First-principles data

formula	symmetry	functional	SOC-corrected cohesive energy [eV atom⁻¹]
Cl6IrMg	C2	r²SCAN+rVV10	3.32
NaPtCl5	C2/c	r²SCAN+rVV10	2.94
AlLaO6W	P312	DFT (r2SCAN)	6.63
Hf2N2O	C2/c	DFT (r2SCAN)	7.28
KCuHfF7	Cmcm	DFT (r2SCAN)	4.94
NPtY3	Cmcm	DFT (r2SCAN)	5.72
O8P2W	Pnma	DFT (r2SCAN)	5.61
H6LaNaOs	F-43m	DFT (r2SCAN)	3.56
F6KOsRb	P312	DFT (r2SCAN)	4.11
K3NaO6Pt2	C2/m	DFT (r2SCAN)	3.84
O6Pt3Y	Cmmm	DFT (r2SCAN)	5.05
RbKOs2O8	I-4m2	DFT (r2SCAN)	4.68
C13H16ClN5O3PtS	P-1	r²SCAN+rVV10	4.65
Zn2BeWN4	Pmn21	DFT (r2SCAN)	4.76
Cl2F3Os	P-1	r²SCAN+rVV10	3.66
IrLuZn4	F-43m	DFT (r2SCAN)	3.25
CaO3Pt	P6322	DFT (r2SCAN)	4.88
O4TaZr	I41md	DFT (r2SCAN)	7.28
K2Pt(NO2)3Cl3	P21/m	DFT (r2SCAN)	3.69
Ti2Fe2RhIrAl2	P-4m2	DFT (r2SCAN)	5.42
K2HfCl6	P21/c	r²SCAN+rVV10	4.08
double perovskite Ca2LuO6Ta	-	DFT (r2SCAN)	6.77
Mg2Na3O6Os	C2/m	DFT (r2SCAN)	4.71
Ca5N5Ta	Pbcm	DFT (r2SCAN)	5.12